DFT results

v2-sregTM run on Na2LiFeH6 in Fm-3m finished: magnetic moment = 0.1 Bohr magnetons per atom
hybrid DFT (HSE06) run on ReNi₇ in Fm3̄m (remark: doubtful: the cells may be in different spin or electronic states, so their differences needn't come from the stated change) finished: magnetic moment = 0.9 Bohr magnetons per atom